Simulation summary

Calculations on Rb2K2ZnBi2 [R-3m] with PET-OMat-S (machine-learned potential) yield a single-crystal elastic constant C44 of 2.95 GPa, a polycrystalline Poisson's ratio ν (Hill average) of 0.282, a longitudinal sound speed in the polycrystalline material of 2.149 km/s, an aggregate shear-wave velocity V_S of 1.185 km/s and a Debye temperature Θ_D from the average sound velocity of 107.6 K.